Calculated properties

Cu4PdZn2 in C2/m, monoclinic / r2SCAN / formation enthalpy -0.2 eV/atom
NaCl-type strontium monosulfide / r2SCAN / formation enthalpy -2.5 eV/atom; vs experimental value: formation enthalpy = -472.4 kJ/mol (298 K)
Ca2Nb2O7 in Cc / r2SCAN (remark: without LO-TO splitting) / top zone-centre optical mode 885 cm-1
AuCaIn2 in Cmcm, orthorhombic / r²SCAN+rVV10 / magnetic moment per atom 0.0 μ_B/atom
molybdenum sulfoselenide in P-6m2, hexagonal / HSE06+D3 / calculated minimum direct band gap 1.29 eV / calculated density 6.41 g cm⁻³ / E_hull (compound itself excluded from the hull) 22 meV atom⁻¹
Mo5Si6 in I4/mmm, tetragonal / r2SCAN / bandwidth of hyperbolic dispersion 0.00 eV / chroma √(a*² + b*²) 17 / CIE 1976 lightness (L*) 79 / redness (a*) 5 / yellowness (b*) 17 / minimum principal-axis plasma energy ħω_p,min 3.68 eV
HgO3Si in R-3, rhombohedral / a calculation of effective masses (r²SCAN on HSE06's structure, without spin-orbit coupling) / ⟨mh*⟩ 1.45 m0 / electron effective mass for density of states calculations 0.23 m0 / electron effective mass in the lightest direction 0.13 m0 / effective electron mass mn* in the direction of largest mass 0.31 m0 / energy separation to the next conduction band at the CBM 4.19 eV / m*_DOS,h 6.04 m0
PbBi2Te2 in P-3m1 / r²SCAN+rVV10 / localised surface plasmon Q factor (−ε1/ε2) for 350 nm light 1.51
N2NaNi2Sr in P-4m2, tetragonal / r2SCAN / magnetic moment per atom 0.0 μ_B/atom
CInSc2 MAX phase / r²SCAN+rVV10 / V/N 18 Å3/atom
NiRhSc2 in Fm-3m, cubic, wavelength: 800, thickness: 10 / PBE / minimum principal-axis plasma energy ħω_p,min 5.58 eV / optical reflectivity at a wavelength of 800 nm 57 % / localised surface plasmon Q factor (−ε1/ε2) for 800 nm light 0.51 / CIE 1976 lightness (L*) 66 / redness (a*) 6 / yellowness (b*) -1
Al2SiTa in I4/mmm, tetragonal / r2SCAN / V/N 15 Å3/atom
BF6K2Na in Fm-3m, cubic / HSE06 / electronic part of the relative permittivity (εel) 2.01 / lowest zone-centre optical mode frequency 110 cm-1 / ω_max(Γ) with LO–TO splitting 708 cm-1 / reciprocal effective permittivity for polarons (1/ε∞ − 1/ε0) 0.432
CaSn(BO3)2 in R-3 / r2SCAN / calculated density 4.17 g cm⁻³ / E_hull (compound itself excluded from the hull) -16 meV atom⁻¹ / atomisation energy per atom 6.11 eV/atom; vs experimental value: density = 4.22 g/cm³ (nordenskioldine, dolomite type, calculated from cell, X-ray)
Ga2Mg3N4 in P-3m1, trigonal / r2SCAN / V/N 11 Å3/atom
AuRhS2 in C2/m, monoclinic / r2SCAN / electronic part of the relative permittivity (εel) 18.37 / lowest zone-centre optical mode frequency 50 cm-1 / ω_max(Γ) with LO–TO splitting 391 cm-1